Calculations on the wet-etch step in which HF in water breaks the Ti-O bond of the TiO2 cluster model Ti(OH)3-OTi(OH)3 (plus 3 explicit H2O, etchant conc. 1 M, route beginning with attachment of the incoming group to the metal) with PBE0-D3(BJ)/SMD//B3LYP-D4 (remark: this method missed its lab check; the metal has fewer neighbors than in many solids, so may react far more easily than its film; the metal may hold too few waters; ωB97M-V's barriers on metals are below measured ones; forms with a further bridge, which can be much lower, were left out) yield a Gibbs energy barrier at 25 °C (largest rise from the reactants or any minimum reached first) of 53.2 kJ/mol and a log10 of the Eyring rate per bond in s⁻¹ (25 °C, 1 mol/L of etchant) of 3.5.
With ωB97M-V/SMD//B3LYP-D4, we obtain for Si-Br bond scission by HF in the halogen-etched Si model cluster Si(SiH3)3-Br in water (extra explicit waters: 4, etchant: 1 M, mechanism: associative) (remark: this method missed its lab check; rough, as its top isn't a saddle) a Gibbs energy barrier at 25 °C (largest rise from the reactants or any minimum reached first) of 29.7 kJ/mol and a log10 of the Eyring rate per bond in s⁻¹ (25 °C, 1 mol/L of etchant) of 7.6.
With ωB97M-V/SMD//B3LYP-D4, we obtain for the splitting of the Si–Si bond of the Si model cluster Si(OH)3-Si(OH)3 on reaction with the OH⁻ anion under aqueous conditions (extra explicit waters: 3, etchant: 1 M, mechanism: associative) (remark: this method missed its lab check; B3LYP-D4 and ωB97M-V disagree, so the saddle may be misplaced) a Gibbs energy barrier at 25 °C (largest rise from the reactants or any minimum reached first) of 47.2 kJ/mol, a log10 of the Eyring rate per bond in s⁻¹ (25 °C, 1 mol/L of etchant) of 4.5 and a log10 of the second-order Eyring rate constant per bond in L mol⁻¹ s⁻¹ (25 °C, dilute limit) of 8.0.
Calculations on the solution-phase oxidation by HO2⁻ of the Ge–Si linkage in Ge(SiH3)(OH)2–SiH3 (a cluster mimicking SiGe, with water as solvent) (no further explicit waters, etchant at 1 mol/L, an alternative to the lowest path found, multistep oxidation) with r2SCAN-D4/SMD//B3LYP-D4 (remark: this method missed its lab check; with so few waters the barrier may be far off; ωB97M-V's barriers for Ge and SiGe are far above those from measured etch rates) yield a Gibbs energy barrier at 25 °C (largest rise from the reactants or any minimum reached first) of 9.9 kJ/mol.
Calculations on the Si-O bond-breaking step in wet etching of low-k OSG (modeled by the Si(OSiH3)2(CH3)-OSiH3 cluster) by H3PO4 plus H3O⁺ in water (microsolvated by 3 additional H2O, c(preassociated etchant) = 1 mol/L, direct path without an adduct) with PBE0-D3(BJ)/SMD//B3LYP-D4 (remark: this method missed its lab check) yield a Gibbs energy barrier at 25 °C (largest rise from the reactants or any minimum reached first) of 80.0 kJ/mol and a log10 of the Eyring rate per bond in s⁻¹ (25 °C, 1 mol/L of preassociated etchant) of -1.2.
With ωB97M-V/SMD//B3LYP-D4, we obtain for the aqueous cleavage of the Si-Cl bond of Si(SiH3)3-Cl (a cluster model of silicon after a halogen's etch) by OH⁻ (6 further explicit waters, etchant at 1 mol/L, an alternative to the lowest path found, associative path) (remark: this method missed its lab check; rough, as a constrained structure stands in for a saddle) a Gibbs energy barrier at 25 °C (largest rise from the reactants or any minimum reached first) of 30.4 kJ/mol.
Calculations on the aqueous cleavage of the Ta-N bond of TaO(OH)2-NHTaO(OH)2 (a cluster model of the oxidised surface of a nitride of Ta) by HO2⁻ (keeping its O-O bond) (3 further explicit waters, etchant at 1 mol/L, a path on which the metal first binds the new group) with r2SCAN-D4/SMD//B3LYP-D4 (remark: this method missed its lab check; the metal has fewer neighbors than in many solids, so may react far more easily than its film; the metal may hold too few waters; ωB97M-V's barriers on metals are below measured ones; forms with a further bridge, which can be much lower, were left out) yield a Gibbs energy barrier at 25 °C (largest rise from the reactants or any minimum reached first) of 60.1 kJ/mol and a log10 of the Eyring rate per bond in s⁻¹ (25 °C, 1 mol/L of etchant) of 2.3.
With r2SCAN-D4/SMD//B3LYP-D4, we obtain for wet-chemical scission of the indium silicate model compound In(OH)2(H2O)–OSi(OH)3 at its In–O linkage by HF combined with H3O⁺ in aqueous medium (via initial addition of the incoming ligand to the metal, 1 M etchant as a preformed complex, 3 added explicit waters) (remark: this method missed its lab check; the metal has fewer neighbors than in many solids, so may react far more easily than its film; the metal may hold too few waters; ωB97M-V's barriers on metals are below measured ones; forms with a further bridge, which can be much lower, were left out) a Gibbs energy barrier at 25 °C (largest rise from the reactants or any minimum reached first) of 41.4 kJ/mol and a log10 of the Eyring rate per bond in s⁻¹ (25 °C, 1 mol/L of preassociated etchant) of 5.5.
With LC-ωPBE-D3(BJ)/SMD//B3LYP-D4, we obtain for the wet-etch step in which HCl in water breaks the Ta-O bond of the Ta2O5 cluster model TaO(OH)2-OTaO(OH)2 (via initial addition of the incoming ligand to the metal, 1 M etchant as a preformed complex, 3 added explicit waters) (remark: this method missed its lab check; rough, as its top isn't a saddle; the metal has fewer neighbors than in many solids, so may react far more easily than its film; the metal may hold too few waters; ωB97M-V's barriers on metals are below measured ones; forms with a further bridge, which can be much lower, were left out) a Gibbs energy barrier at 25 °C (largest rise from the reactants or any minimum reached first, even off the path) of 66.1 kJ/mol and a log10 of the Eyring rate per bond in s⁻¹ (25 °C, 1 mol/L of preassociated etchant) of 1.2.
Calculations on the aqueous cleavage of the Si-N bond of SiF3-NHSi(OH)3 (a cluster model of silicon nitride) by F⁻ (3 further explicit waters, etchant at 1 mol/L, an alternative to the lowest path found, associative path) with ωB97M-V/C-PCM//B3LYP-D4 (remark: this method missed its lab check; ωB97M-V's Si-N barriers are far below those from measured etch rates) yield a Gibbs energy barrier at 25 °C (largest rise from the reactants or any minimum reached first) of 64.9 kJ/mol.
Calculations on the cleavage of the Ge-H bond of Ge(SiH3)3-H (a cluster model of SiGe) by OH⁻ with N(CH3)4⁺ in aqueous solution (3 explicit H2O added, c(etchant) = 1 mol/L, etchant parts already associated, a second alternative to the lowest path, associative) with ωB97M-V/SMD//B3LYP-D4 (remark: this method missed its lab check; ωB97M-V's barriers for Ge and SiGe are far above those from measured etch rates) yield a Gibbs energy barrier at 25 °C (largest rise from the reactants or any minimum reached first) of 124.0 kJ/mol.
Calculations on the wet-etch step in which aqueous F⁻ breaks the In-O bond of the In2O3 cluster model InCl2(H2O)-OIn(OH)2(H2O) (+3 explicit H₂O, c(etchant) = 1 mol/L, metal first coordinates the entering group, alternative to the most favorable path found) with LC-ωPBE-D3(BJ)/SMD//B3LYP-D4 (remark: this method missed its lab check; the metal has fewer neighbors than in many solids, so may react far more easily than its film; the metal may hold too few waters; ωB97M-V's barriers on metals are below measured ones; forms with a further bridge, which can be much lower, were left out) yield a Gibbs energy barrier at 25 °C (largest rise from the reactants or any minimum reached first) of 52.2 kJ/mol.
Calculations on aqueous HF/H3O⁺ cleavage of the Ge-H bond in GeH3-H (microsolvated by 3 additional H2O, c(preassociated etchant) = 1 mol/L, direct path without an adduct) with ωB97M-V/C-PCM//B3LYP-D4 (remark: this method missed its lab check; ωB97M-V's barriers for Ge and SiGe are far above those from measured etch rates) yield a Gibbs energy barrier at 25 °C (largest rise from the reactants or any minimum reached first) of 141.4 kJ/mol and a log10 of the Eyring rate per bond in s⁻¹ (25 °C, 1 mol/L of preassociated etchant) of -12.0.
With PBE0-D3(BJ)/SMD//B3LYP-D4, we obtain for the aqueous cleavage of the Si-N bond of Si(OH)3-NHSi(NH2)3 (a cluster model of silicon nitride) by HF2⁻ (3 further explicit waters, etchant at 1 mol/L, associative path) (remark: this method missed its lab check; ωB97M-V's Si-N barriers are far below those from measured etch rates) a Gibbs energy barrier at 25 °C (largest rise from the reactants or any minimum reached first) of 66.1 kJ/mol and a log10 of the Eyring rate per bond in s⁻¹ (25 °C, 1 mol/L of etchant) of 1.2.
Calculations on HF2⁻ attack on a GaCl2(H2O)-NHGa(OH)2(H2O) cluster representing GaN with Ga–N bond rupture in aqueous medium (plus 3 explicit H2O, etchant conc. 1 M, route beginning with attachment of the incoming group to the metal) with ωB97M-V/C-PCM//B3LYP-D4 (remark: this method missed its lab check; the metal has fewer neighbors than in many solids, so may react far more easily than its film; the metal may hold too few waters; ωB97M-V's barriers on metals are below measured ones; forms with a further bridge, which can be much lower, were left out) yield a Gibbs energy barrier at 25 °C (largest rise from the reactants or any minimum reached first) of 42.9 kJ/mol and a log10 of the Eyring rate per bond in s⁻¹ (25 °C, 1 mol/L of etchant) of 5.3.
Calculations on the wet-etch scission of the Si-O bond in the silicon oxynitride cluster Si(NH2)2(OH)-OSiH3 by HF plus H3PO4 (microsolvated by 3 additional H2O, c(preassociated etchant) = 1 mol/L, competing associative path, not the lowest path found) with ωB97M-V/C-PCM//B3LYP-D4 (remark: this method missed its lab check) yield a Gibbs energy barrier at 25 °C (largest rise from the reactants or any minimum reached first) of 69.4 kJ/mol.
With r2SCAN-D4/SMD//B3LYP-D4, we obtain for OH⁻ attack on a GeH2(SiH3)-SiH3 cluster representing SiGe with Ge–Si bond rupture in aqueous medium (direct path (no adduct), 1 extra explicit water, 1 M etchant) (remark: this method missed its lab check; with so few waters the barrier may be far off; ωB97M-V's barriers for Ge and SiGe are far above those from measured etch rates) a Gibbs energy barrier at 25 °C (largest rise from the reactants or any minimum reached first) of 83.3 kJ/mol and a log10 of the Eyring rate per bond in s⁻¹ (25 °C, 1 mol/L of etchant) of -1.8.
With LC-ωPBE-D3(BJ)/SMD//B3LYP-D4, we obtain for the aqueous cleavage of the Nb-O bond of NbO(OH)2-ONbO(OH)2 (a cluster model of Nb2O5) by HF (3 further explicit waters, etchant at 1 mol/L, a path on which the metal first binds the new group) (remark: this method missed its lab check; the metal has fewer neighbors than in many solids, so may react far more easily than its film; the metal may hold too few waters; ωB97M-V's barriers on metals are below measured ones; forms with a further bridge, which can be much lower, were left out) a Gibbs energy barrier at 25 °C (largest rise from the reactants or any minimum reached first) of 33.5 kJ/mol and a log10 of the Eyring rate per bond in s⁻¹ (25 °C, 1 mol/L of etchant) of 6.9.
Calculations on the neutral hydrolysis of the Si-O bond in the silicon oxynitride cluster model Si(OH)3-OSi(NH2)3 in water (neat H₂O, associative path, 3 added explicit H₂O) with LC-ωPBE-D3(BJ)/SMD//B3LYP-D4 (remark: this method missed its lab check) yield a Gibbs energy barrier at 25 °C (largest rise from the reactants or any minimum reached first) of 71.9 kJ/mol and a log10 of the Eyring rate per bond in s⁻¹ (25 °C, in pure water) of 0.2.
Calculations on acid hydrolysis of the Ti–N bond by aqueous H3O⁺ in the TiF3-NHTi(OH)3 cluster model of an oxidized titanium nitride surface (3 additional explicit water molecules, 1 M etchant, hydrolysis) with r2SCAN-D4/SMD//B3LYP-D4 (remark: this method missed its lab check; the metal has fewer neighbors than in many solids, so may react far more easily than its film; the metal may hold too few waters; ωB97M-V's barriers on metals are below measured ones; forms with a further bridge, which can be much lower, were left out) yield a Gibbs energy barrier at 25 °C (largest rise from the reactants or any minimum reached first) of 31.0 kJ/mol and a log10 of the Eyring rate per bond in s⁻¹ (25 °C, 1 mol/L of etchant) of 7.4.
With LC-ωPBE-D3(BJ)/SMD//B3LYP-D4, we obtain for the aqueous oxidation of the Ga-As bond of Ga(OH)2(H2O)-AsH2 (a cluster model of GaAs) by Br2 (3 further explicit waters, etchant at 1 mol/L, multistep oxidation) (remark: this method missed its lab check; rough, as its top isn't a saddle; the metal has fewer neighbors than in many solids, so may react far more easily than its film; the metal may hold too few waters; ωB97M-V's barriers on metals are below measured ones) a Gibbs energy barrier at 25 °C (largest rise from the reactants or any minimum reached first) of 18.2 kJ/mol and a log10 of the Eyring rate per bond in s⁻¹ (25 °C, 1 mol/L of etchant) of 9.6.
Calculations on the aqueous cleavage of the Ge-O bond of Ge(OGeH3)2(OH)-OGeH3 (a cluster model of GeO2) by HF2⁻ (3 further explicit waters, etchant at 1 mol/L, associative path) with PBE0-D3(BJ)/SMD//B3LYP-D4 (remark: this method missed its lab check) yield a Gibbs energy barrier at 25 °C (largest rise from the reactants or any minimum reached first) of 44.0 kJ/mol and a log10 of the Eyring rate per bond in s⁻¹ (25 °C, 1 mol/L of etchant) of 5.1.
With r2SCAN-D4/SMD//B3LYP-D4, we obtain for the reaction of F⁻ with SiH3-SiH3 in water breaking the Si-Si bond (cluster model of Si) (1 additional explicit water molecule(s), etchant 1 mol/L, associative pathway) (remark: this method missed its lab check; rough, as its top isn't a saddle; with so few waters the barrier may be far off) a Gibbs energy barrier at 25 °C (largest rise from the reactants or any minimum reached first) of 52.3 kJ/mol and a log10 of the Eyring rate per bond in s⁻¹ (25 °C, 1 mol/L of etchant) of 3.6.
Calculations on the In(OH)2(H2O)-SbH2 + Br2 reaction in water (In–Sb bond oxidation, cluster model of InSb) (etchant conc. 1 M, 3 added explicit waters, alternate to the lowest path located, single-step oxidation mechanism) with ωB97M-V/C-PCM//B3LYP-D4 (remark: this method missed its lab check; the metal has fewer neighbors than in many solids, so may react far more easily than its film; the metal may hold too few waters; ωB97M-V's barriers on metals are below measured ones) yield a Gibbs energy barrier at 25 °C (largest rise from the reactants or any minimum reached first) of 17.2 kJ/mol.